r2SCAN+rVV10 run on (101̄0) surface of α-quartz SiO₂ bearing 7.6 vicinal silanols per nm², band of the Si-O stretch of OH bonded to Si (mixed with the motion of the slab's own bonds; bend of OH bonded to Si; the 2nd highest in wavenumber of 3 such; 2 modes per cell) at the reacting site after the step O-H* + HfCl4 → O-HfCl3* + HCl, 1.3 nm² supercell (remark: the product may have lower forms) finished: mean length of the stretching bonds = 1.630 Å, Cartesian force constant between the bond's two atoms (along the bond) = 25.7 eV/Å²